Calculations on Ta3U2Si4 in P2_1/c with DFT (PBE) yield a highest magnetic moment on any atom of 1.75 μ_B, a magnetic polarization J of 0.33 T, an abs(P(EF)) of 65 % and a magnetic energy difference ΔE = E_other − EFM (lowest-energy other order) of 7 meV per magnetic atom.
Calculations on IrZrP in F-43m with DFT (r2SCAN) yield an average volume per atom of 18 Å³ per atom.
Calculations on CoBa2O4 in P-3m1 with r2SCAN+U yield a calculated density of 5.18 g cm⁻³.
Calculations on Mn2Li11O7 in P1 with DFT (PBE) yield an average volume per atom of 10 Å³ per atom.
Calculations on CrRbCl3 in Cc with a study of an altermagnet's splitting in HSE06 (with r2SCAN+U's k-mesh correction) yield an average altermagnetic spin splitting (HSE06) of 0.082 eV.
Calculations on AgC4N3 in Ima2 with r2SCAN+rVV10 yield a net magnetization of 0.0 μB/atom.
With DFT (r2SCAN), we obtain for KNaPtAs2 in P21/c a net magnetization of 0.0 μB/atom.
Calculations on CrB-type PtHf with DFT (PBE) yield a K0 of 176 GPa.
Calculations on SnMg2O4 in Pnma with DFT (r2SCAN) yield a net magnetization of 0.0 μB/atom.
With DFT (r2SCAN), we obtain for Al2NiYb in Cmcm a calculated density of 6.75 g cm⁻³, a ΔE vs. competing phases of -29 meV/atom, an atomization energy per atom of 4.05 eV atom⁻¹ and a density of states at the Fermi level of 1.28 per eV per atom.
Calculations on MoO3H3 in P-6 with r2SCAN+rVV10 yield a ΔEf of -1.2 eV atom⁻¹.
Calculations on InSc2Cl4F3 in P2/m with r2SCAN+rVV10 yield a shear modulus G of 15 GPa and an elastic modulus (E) of 40 GPa.
Calculations on GaHgBa in P6_3/mmc with r2SCAN+rVV10 yield a ΔEf of -0.5 eV atom⁻¹.
With DFT (r2SCAN), we obtain for KP in P2_12_12_1 a shear modulus G of 11 GPa and an elastic modulus (E) of 28 GPa.
Calculations on VMnBiO5 in P-1 with r2SCAN+U yield a calculated density of 5.80 g cm⁻³ and a ΔE vs. competing phases of -39 meV/atom.
With DFT (r2SCAN), we obtain for Sn2Ni2VTa in P6_3/mmc an average volume per atom of 16 Å³ per atom.